Q: What does RPBE give for CoNiSi4 in P4/mmm?
A: The E_mix (ref. NiSi2 and CoSi2, both Fm-3m) is -34.49 meV/atom.